Q: What does optB88-vdW//rev-vdW-DF2 give for Si(CH₃)₂ on Co(0001) (remark: the same calculation in rev-vdW-DF2 missed its lab check)?
A: The formation energy (against CH4(g), SiH4(g) and H2(g)) is -0.49 eV.

Q: What does ωB97M-V//ωB97X-D3(BJ) give for the gas-phase dissociative ionization e⁻ + InBr3(SMe2) → InBr3⁺ + Me2S + 2 e⁻ (remark: not checked against measurements)?
A: The thermochemical threshold energy at 0 K is 11.27 eV.

Q: What does r²SCAN-D4//ωB97X-D3(BJ) give for the gas-phase dissociative ionization e⁻ + YMe → Y + CH3⁺ + 2 e⁻ (remark: not checked against measurements; an atom's spin-orbit lowering may be too small)?
A: The thermochemical threshold energy at 0 K is 12.63 eV.

Task: estimate the optB88-vdW//r²SCAN+rVV10 result for the reaction Ru(PhEt)(Et-chd) → Ru(PhEt)* + Et-chd* (Ru(PhEt)(Et-chd) = (1-ethyl-1,4-cyclohexadiene)(ethylbenzene)ruthenium) on bare (0001) face of ruthenium (surface cell area 1.01 nm²) (remark: not checked against measurements).
Answer: reaction energy (from the separated reactants to the adsorbed products) -4.24 eV

Task: estimate the HSE result for an interstitial Ir atom (Irᵢ) in β-silicon nitride (lowest formation energy configuration for each q) (remark: not checked against measurements).
Answer: relaxation volume (charge +1, Fermi level at the valence band top) 3.2 Å³ and relaxation volume (charge +1, Fermi level at the conduction band bottom) 5.4 Å³

Q: What does HSE06 on r²SCAN geometries give for a Zn atom (bonded to 5 O; 2.82 Å from the defect) at interstitial H (charge -1; as a hydroxyl; nearest metals Zn at 2.3 Å, In at 2.5 Å, In at 2.8 Å, Zn at 2.8 Å and Ga at 3.1 Å) in a-InGaZnO (In:Ga:Zn = 1:1:2) (remark: such values missed their lab check; a learned potential made the glass; it may ionize in a larger cell; metals trap two of the electrons, and in HSE06 such forms are almost never as stable as charge +1; includes a lasting rearrangement of the glass)?
A: The quadrupole coupling C_Q of ⁶⁷Zn is 16.3 MHz.

Q: What does LAK ΔSCF on r²SCAN geometries give for a Hf atom (bonded to 7 O at 2.04 to 2.27 Å; bonded to the added O; 3.2 Å into the amorphous HfO2 from the electrode's outer plane) at interstitial O (1.5 Å into the amorphous HfO2 from the electrode's outer plane) in a stack of amorphous HfO2 between TiN(001) electrodes with 5.2 more O per nm² (remark: atoms' shifts narrowly missed their lab check; one small model of the interface; the stack has a lower, rebuilt form; includes a wider rearrangement of the stack; atoms move off their sites; the frozen core made Hf's shifts 21% too large in test molecules)?
A: The core-level Hf 4f binding-energy shift (relative to the same atom without the defect) is -0.15 eV.

Q: What does r²SCAN ΔSCF give for Bi on Si's site next to Sn on Si's site in diamond cubic Si (space group Fd-3m) (charge +1, atom: Si with 3 Si at 2.33 to 2.34 Å and 1 Bi at 2.61 Å, 2.6 Å from the defect) (remark: such values missed their lab check; one k-point can split like atoms by about 0.3 eV; the frozen core may make Si's shifts 10 to 20% too large)?
A: The core-level Si 2p binding-energy shift (relative to the perfect crystal) is 0.49 eV, the initial-state part of the Si 2p shift (relative to the perfect crystal) is 0.58 eV and the final-state (screening) part of the Si 2p shift (relative to the perfect crystal) is -0.09 eV.

Task: estimate the HSE06 ΔSCF on r²SCAN geometries result for a Ga atom (neighbours O at 1.83, 1.93, 1.93 and 2.34 Å; H at 1.53 Å; nearest metal Ga at 3.00 Å; 1.53 Å from the defect) at an O vacancy holding one H (charge -1; as H on metal; the missing O was bonded to 1 In and 3 Ga; nearest metals In at 2.0 Å, Ga at 2.1 Å, Ga at 2.2 Å, Ga at 2.4 Å and Ga at 3.2 Å) in amorphous In-Ga oxide (In:Ga = 1:2) (remark: not checked against measurements; a learned potential made the glass; metals trap two of the electrons, and in HSE06 such forms are almost never as stable as charge +1; without the cell's charged background, about 0.2 eV higher per unit of positive charge).
Answer: core-level Ga 2p binding-energy shift (relative to its element's mean in the defect-free film) -0.56 eV

Task: estimate the harmonic transition-state theory on optB88-vdW//rev-vdW-DF2 result for the reaction RuCl2(CO)2* → RuCl(CO)2* + Cl* on Al-terminated RuAl(100) (remark: the same calculation in rev-vdW-DF2 missed its lab check on barriers; the barrier may be too low, as DFT didn't follow the whole path).
Answer: log10 of the forward rate constant in s⁻¹ (200 °C) 11.0, log10 of the forward rate constant in s⁻¹ (300 °C) 11.5, log10 of the forward rate constant in s⁻¹ (400 °C) 11.9 and log10 of the backward rate constant in s⁻¹ (300 °C, per site at unit coverages) 3.8

Task: estimate the RPBE//rev-vdW-DF2 result for the elementary step AlH₃Cl* + * → AlH₃* + Cl* on Al₃Ti(110) with Al termination (remark: this method puts whole depositions too far uphill).
Answer: reaction energy (each species adsorbed separately) 0.09 eV

Q: What does r²SCAN-D4//ωB97X-D3(BJ) give for non-resonant production of the fragment ion pair B⁻ + NH₃⁺ by electron impact on gaseous B(NH₃) (remark: not checked against measurements; the neutral has a lower form)?
A: The thermochemical threshold energy at 0 K is 10.10 eV.

Task: estimate the r²SCAN result for an O atom (bonded to 3 In and 1 Ga; to 2 In and 1 Ga without the defect; 2.48 Å from the defect) at an O vacancy (charge +2; the missing O was bonded to 2 In and 1 Ga; nearest metals In at 2.1 Å, Ga at 2.5 Å, In at 2.6 Å, In at 3.2 Å and In at 3.3 Å) in indium gallium oxide (amorphous, 1 In per 1 Ga) (remark: not checked against measurements; a learned potential made the glass; includes a lasting rearrangement of the glass; without the cell's charged background, about 0.2 eV higher per unit of positive charge; with the core hole its sign may differ).
Answer: initial-state O 1s binding-energy shift (relative to its element's mean in the defect-free film) -0.02 eV and initial-state O 1s binding-energy shift (relative to the same atom without the defect) 0.55 eV

Q: What does DD-PBE0 on HSE06 geometries give for a native Ga interstitial (Gaᵢ) in monoclinic gallium oxide (charge +2, spin 1/2, about Cs symmetry, nucleus: O with 4 Ga at 1.90 to 2.17 Å, 2.93 Å from the atom with the most spin) (remark: this charge is never the stable one)?
A: The isotropic ¹⁷O hyperfine coupling a is -77.7 MHz, the axial ¹⁷O hyperfine coupling b (A∥ = a + 2b) is -10.0 MHz, the quadrupole coupling eQVzz/h of ¹⁷O is -2.68 MHz and the net spin on the atom (in its Voronoi cell) is 0.069 electrons.

Task: estimate the ωB97M-V//ωB97X-D3(BJ) result for gaseous (CF3)2CFC(O)CF2 (remark: not checked against measurements).
Answer: adiabatic ionization energy 9.29 eV

Task: estimate the r²SCAN+rVV10 result for the etch step *GaCl2 + *N + HF(g) + H2O(g) → *GaCl2-F + *N-H + H2O(g) (HF splitting its H-F bond over GaCl2 and N, with H2O as the proton's relay) on GaN(0001), with three Cl for every four top Ga atoms (1.05 nm² cell) (remark: not checked against measurements; other bonds change too; the polar slab has an unscreened field; the product isn't quite the equation's).
Answer: reaction energy (from the separated reactants to the separated products) 0.31 eV, reaction energy (from the separated reactants to the adsorbed products, before desorption) -0.67 eV and desorption energy of the gaseous product 0.98 eV

Task: estimate the r²SCAN+rVV10 result for a free-standing (0001) film of 10 cation layers cut from wurtzite (P63mc) ZnO (bare) (remark: this method missed its lab check; the relaxation didn't fully converge).
Answer: change from the bulk in the spacing between cation layers 7 and 8 (counted from the polarization's positive face) -1.2 %, change from the bulk in the spacing between cation layers 8 and 9 (counted from the polarization's positive face) -1.0 % and change from the bulk in the spacing between cation layers 9 and 10 (counted from the polarization's positive face) -0.5 %

Q: What does transition-state theory on r²SCAN+rVV10 give for the reaction [C6H5O3P]H* + MoCl5 → [C6H5O3P]MoCl4* + HCl at a full inhibitor layer of phenylphosphonic acid (bound by PhPO3H2 + OH* → PC6H6O3* + H2O; 3.4 per nm²), less one molecule per cell, on a-SiO₂ with a surface OH coverage of 4.1 per nm² (supercell area 1.45 nm², p_gas = 10 Pa) (remark: not checked against measurements; a chelated product may be lower; from a constrained structure, not a true saddle; one patch of a glass that a learned potential made; the products lie above the transition state; the slab has a lower form; with estimated vibrations)?
A: The log10 of the net rate per site in s⁻¹, ignoring competing reactions (250 °C) is -5.8, the log10 of the net rate per site in s⁻¹, ignoring competing reactions (400 °C) is -1.2 and the log10 of the net rate per site in s⁻¹, ignoring competing reactions (550 °C) is -0.3.

Task: estimate the ωB97X-D3(BJ) result for gaseous Sn(allyl)Cl3 (name: (allyl)trichlorotin).
Answer: Hirshfeld charge on the Sn atom 0.56 e, Hirshfeld charge on the allyl ligand -0.01 e and Hirshfeld charge on each Cl atom -0.18 e

Q: What does HSE06 on r²SCAN geometries give for a Zn atom (neighbours O at 1.88, 1.97 and 2.04 Å; nearest metal Zn at 2.82 Å; 2.09 Å from the defect) at an O vacancy (charge +1; the missing O was bonded to 1 In, 1 Ga and 2 Zn; nearest metals Zn at 2.1 Å, Zn at 2.1 Å, In at 2.5 Å, Ga at 2.9 Å and Ga at 3.2 Å) in a-InGaZnO (In:Ga:Zn = 3:1:2) (remark: a learned potential made the glass; it may ionize in a larger cell; this form is never the stable one in HSE06)?
A: The net s spin on the atom (in its PAW sphere) is 0.041 electrons, the net p spin on the atom (in its PAW sphere) is 0.035 electrons and the net d spin on the atom (in its PAW sphere) is 0.006 electrons.

Q: What does LC-ωPBE-D3(BJ)/SMD//B3LYP-D4 give for the aqueous-phase reaction of F⁻ with SiH(OSiH₃)₂–OSiH₃ (HSQ cluster model) that breaks the Si–O bond (plus 3 explicit H2O, etchant conc. 1 M, proceeding associatively) (remark: this method missed its lab check)?
A: The Gibbs energy barrier at 25 °C (largest rise from the reactants or any minimum reached first) is 77.4 kJ/mol and the log10 of the Eyring rate per bond in s⁻¹ (25 °C, 1 mol/L of etchant) is -0.8.

Q: What does B2GP-PLYP-D3(BJ)//ωB97X-D3(BJ) give for the gas-phase dissociative ionization e⁻ + Hf(NEtMe)3 → Hf(NEtMe)2⁺ (rearranged) + NEtMe + 2 e⁻ (remark: not checked against measurements)?
A: The thermochemical threshold energy at 0 K is 9.13 eV.

Q: What does ωB97M-V//ωB97X-D3(BJ) give for the gas-phase dissociation ZrF4(SMe2)⁻ (in loosely held pieces) → ZrF3(SMe2) + F⁻ (remark: not checked against measurements)?
A: The dissociation energy at 0 K is 4.01 eV.

Q: What does transition-state theory on r²SCAN-D4//PBE0-D3(BJ) give for the gas-phase reaction TiCp2Me2 + NH3 → TiCpMe2(NH2) + CpH (remark: not checked against measurements; the barrier from the reactants' complex may be much higher)?
A: The log10 of the rate per molecule in s⁻¹ under 100 Pa of the co-reactant (200 °C) is -10.1, the log10 of the rate per molecule in s⁻¹ under 100 Pa of the co-reactant (300 °C) is -7.8 and the log10 of the rate per molecule in s⁻¹ under 100 Pa of the co-reactant (400 °C) is -6.2.

Task: estimate the r²SCAN result for interstitial C near the interfaces of SiO₂ on 4H-SiC(0001) and (000-1) (3.3 Å into the amorphous SiO2 from interface 1, the Si face, (0001), of 4H-SiC against SiO2, bonded to 1 O + 1 Si at charge +2, bonded to 1 O + 2 Si at charge -2) (remark: one site in one model; includes a wider rearrangement of the stack; the same calculation in HSE06 missed its lab check).
Answer: effective correlation energy U (charge +1) 0.26 eV and effective correlation energy U (charge 0) 1.99 eV

Task: estimate the dielectric-dependent range-separated hybrid r²SCAN result for free-standing monolayer 1T-HfS2.
Answer: calculated band gap 3.05 eV

Task: estimate the rev-vdW-DF2 result for an adlayer of CH3CH(CH2)CH3 on Al-terminated γ-TiAl(110) (1.37 nm² cell) (remark: not checked against measurements; the surface itself rearranges; at best metastable in rev-vdW-DF2).
Answer: mean formation energy per adsorbate (5.8 per nm², against CH4(g) and H2(g)) 2.88 eV

Task: estimate the r²SCAN result for an O atom (bonded to 3 Ga; 3.50 Å from the defect) at an O vacancy holding two H (charge +2; as one H on metal and a hydroxyl; the missing O was bonded to 1 In and 3 Ga; nearest metals Ga at 1.9 Å, Ga at 2.2 Å, Ga at 2.3 Å, In at 2.5 Å and Ga at 3.6 Å) in indium gallium oxide (amorphous, 1 In per 5 Ga) (remark: such values missed their lab check; a learned potential made the glass).
Answer: quadrupole coupling C_Q of ¹⁷O 4.07 MHz and field-gradient asymmetry η 0.31

Q: What does LC-ωPBE-D3(BJ)/SMD//B3LYP-D4 give for water attack facilitated by H₃PO₄(aq) on the SiN_x model cluster Si(NH₂)₃-NHSi(NH₂)₃ with rupture of the Si–N bond (plus 3 explicit H2O, etchant conc. 1 M, proceeding associatively) (remark: this method missed its lab check; probably overstates the barrier, as another protonated group would leave first; ωB97M-V's Si-N barriers are far below those from measured etch rates)?
A: The Gibbs energy barrier at 25 °C (largest rise from the reactants or any minimum reached first, even off the path) is 48.6 kJ/mol and the log10 of the Eyring rate per bond in s⁻¹ (25 °C, 1 mol/L of etchant) is 4.3.

Task: estimate the PBEsol ΔSCF on r²SCAN+rVV10 geometries result for an N atom (bonded to C and W; one of 2 alike) of gaseous bis(tert-butylimido)bis(dimethylamido)tungsten (W(NtBu)2(NMe2)2) (molecule in isolation) (remark: its lab check passed, but lacked some of these elements).
Answer: core-level N 1s binding energy (from the vacuum level, calibrated to one measured line) 402.28 eV and core-level N 1s binding-energy shift (relative to N bonded to 3 H in gaseous NH3) -3.24 eV

Q: What does HSE06 ΔSCF on r²SCAN+rVV10 geometries give for a surface Hf atom (bonded to 6 O, and to O of the adsorbate; 1.9 Å below the adsorbate-free surface's top heavy atom; one of 2 alike) beside intact adsorbed CoCp(CO)2 on monoclinic HfO₂(1̄11) hydroxylated to 2.3 bridged and 2.3 terminal OH groups/nm² (adsorbate coverage of 0.76 per nm²) (remark: its lab check passed, but had no case like this; its calibration, in a metal, may not carry over; a bond of the surface opens; less sure, as electrons probably drifted into a level that the hole pulls down; less sure for a transition metal in a compound)?
A: The core-level Hf 4f7/2 binding energy (from the vacuum level of the adsorbate-free surface, calibrated to one measured line) is 21.47 eV.

Task: estimate the transition-state theory on r²SCAN+rVV10 result for the reaction Si-O + H2 → Si-H + H-O of one molecule with one Si-O bond in Si₂₂C₂₂O₃₃H₆₆ model of organosilicate glass (SiCOH) with a methyl-to-silicon ratio of 1 (at one 1.63 Å bond in a bridge with Si–O–Si angle 135°, chosen for an energetically low product, nearest neighbours 3 O and 1 C for the attacked Si and 2 Si for the leaving O) (remark: not checked against measurements; the glass is a bond-switching model; no tunnelling or back reaction).
Answer: log10 of the prefactor in s⁻¹ (including the zero-point term, 25 °C) 12.2, log10 of the rate constant in s⁻¹ (once the molecule is beside the bond, 400 °C) -5.1, log10 of the rate per bond in s⁻¹ (in equilibrium with the gas at 1 bar, 400 °C) -12.7, log10 of the prefactor in s⁻¹ (including the zero-point term, 400 °C) 11.9, log10 of the rate constant in s⁻¹ (once the molecule is beside the bond, 900 °C) 2.0 and log10 of the rate per bond in s⁻¹ (in equilibrium with the gas at 1 bar, 900 °C) -4.5